Formula; Space group; Case; experimental value; Method; Remark; Theoretical band gap [eV]
Cs2CaI3Cl; Immm; -; -; DD-RSH-CAM; -; 6.7
ZrTi2O; Cmmm, No. 65; -; -; PBEsol; -; 0.0
ordered ZnS0.5Te0.5; R3m, No. 160; +5.4% shear strain between [0001] and [1-100]; unstrained ZnS0.5Te0.5 (alloy): band gap 2.36 eV; HSE06; -; 1.2
ZrZnAl2; Cmmm, No. 65; -; -; HSE03+SOC; -; 0.0
CsBeBrCl2; Cc; +1.2% uniaxial strain along [100]; -; LDA; -; 4.7
AgHg2AlS4; I-42m, No. 121; -; -; DD-r2SCANH; -; 1.7
LaYCo; Immm, No. 71; -; -; HSE06; -; 0.0
Ga4CO4; Cmc21, No. 36; -; -; HSE06; -; 4.3
In3AlAs4; P3m1; +0.75% biaxial strain in the (0001) plane; -; PBEsol; doubtful: the gap is so narrow that the bands may be crossed or inverted; 0.0
CaMgTl2BrCl5; P1, No. 1; at 2 GPa; -; r2SCAN; -; 4.1
Ag2B2TeS2Se; C2, No. 5; +1.2% biaxial strain in the (001) plane; -; HSE06; -; 2.0
AgMnInS3; P1, No. 1; +2% biaxial strain in the (001) plane, other dimensions held; -; HSE06; -; 1.6